First-principles data

[DFT (r2SCAN)] amorphous In₂O₃, O atom (bonded to 4 In; 2.83 Å from the defect) (the lower in coupling of 2 such) at an O vacancy holding one H (charge +1; as H on metal; the missing O was bonded to 4 In; nearest metals In at 1.9 Å, In at 2.2 Å, In at 2.3 Å, In at 2.5 Å and In at 3.7 Å) (remark: such values missed their lab check; a learned potential made the glass): C_Q (e²qQ/h) of ¹⁷O = 1.94 MHz, electric-field-gradient (EFG) asymmetry η = 0.62
[LAK on r2SCAN geometries] low-density amorphous structure of InGaZnO₄ at 4.75 grams per cubic centimetre, O atom (bonded to 1 In, 1 Ga and 1 Zn; 3.21 Å from the defect) at an O vacancy holding two H (charge 0; as two H on metals; the missing O was bonded to 2 In and 1 Zn; nearest metals In at 2.1 Å, In at 2.5 Å, Zn at 2.5 Å, Zn at 2.6 Å and Zn at 3.7 Å) (remark: such values missed their lab check; a learned potential made the glass): C_Q (e²qQ/h) of ¹⁷O = 5.22 MHz
[HSE06 on r2SCAN geometries] amorphous In-Ga-Zn-O (In:Ga:Zn = 2:1:1), O atom (bonded to 1 In, 1 Ga and 2 Zn; 3.16 Å from the defect) at an O vacancy holding one H (charge -1; as H on metal; the missing O was bonded to 1 In and 2 Ga; nearest metals Ga at 1.9 Å, In at 2.0 Å, Ga at 2.7 Å, Zn at 3.1 Å and Zn at 3.3 Å) (remark: such values missed their lab check; a learned potential made the glass; it may ionize in a larger cell; metals trap two of the electrons, and in HSE06 such forms are almost never as stable as charge +1): C_Q (e²qQ/h) of ¹⁷O = 2.13 MHz
[LAK on r2SCAN geometries] amorphous In-Ga-Zn-O (In:Ga:Zn = 3:1:2), O atom (bonded to 2 In and 2 Zn at 1.98 to 2.27 Å), quenched structure 1, no defects (remark: such values missed their lab check; a learned potential made the glass): C_Q (e²qQ/h) of ¹⁷O = 2.80 MHz
[DFT (r2SCAN)] amorphous In-Ga-Zn-O (In:Ga:Zn = 4:2:3), O atom (bonded to 1 In, 1 Ga and 1 Zn; 3.11 Å from the defect) at an O vacancy (charge 0; the missing O was bonded to 2 In and 2 Ga; nearest metals Ga at 1.5 Å, Ga at 1.9 Å, In at 2.4 Å, In at 2.5 Å and Zn at 3.5 Å) (remark: such values missed their lab check; a learned potential made the glass; it may ionize in a larger cell): C_Q (e²qQ/h) of ¹⁷O = 4.00 MHz, electric-field-gradient (EFG) asymmetry η = 0.52
[LAK on r2SCAN geometries] amorphous In-Ga-Zn-O (In:Ga:Zn = 2:1:2), O atom (bonded to 1 Ga and 3 Zn; 3.09 Å from the defect) at an O vacancy holding one H (charge -1; as H on metal; the missing O was bonded to 2 In and 2 Zn; nearest metals Zn at 2.0 Å, In at 2.1 Å, In at 2.3 Å, Zn at 2.4 Å and Ga at 2.7 Å) (remark: such values missed their lab check; a learned potential made the glass; it may ionize in a larger cell; metals trap two of the electrons, and in HSE06 such forms are almost never as stable as charge +1): C_Q (e²qQ/h) of ¹⁷O = -1.62 MHz
[HSE06 on r2SCAN geometries] non-crystalline In-Zn oxide of metal composition In:Zn = 1:3, O atom (neighbours Zn at 1.87 Å (which has 3 O), Zn at 2.00 Å (5 O), Zn at 2.01 Å (4 O), In at 2.26 Å (6 O); 3.16 Å from the defect) at an O vacancy (charge 0; the missing O was bonded to 1 In and 3 Zn; nearest metals Zn at 1.7 Å, Zn at 1.8 Å, In at 2.0 Å, Zn at 2.4 Å and In at 3.3 Å) (remark: such values missed their lab check; a learned potential made the glass): C_Q (e²qQ/h) of ¹⁷O = -2.87 MHz, electric-field-gradient (EFG) asymmetry η = 0.37
[DFT (r2SCAN)] non-crystalline In-Ga oxide of metal composition In:Ga = 3:1, O atom (bonded to 2 In and 1 Ga at 1.82 to 2.22 Å), quenched structure 4, no defects (remark: such values missed their lab check; a learned potential made the glass): C_Q (e²qQ/h) of ¹⁷O = 3.72 MHz, electric-field-gradient (EFG) asymmetry η = 0.56